ordered Al0.5In0.5N in Pm, 56% unlike-species pairs, Pm ordering by PBE0@PBE (remark: doubtful: the cells may differ in a second way, such as a distortion that only some of them made, so their differences needn't come from the stated change) -> theoretical minimum direct band gap 3.055 eV; vs observed: Al0.5In0.5N (alloy, wurtzite, P63mc): optical gap = 2.56 eV (film, sputtered on sapphire, degenerate n-type 10^20-10^21 cm-3, Burstein-Moss shifted)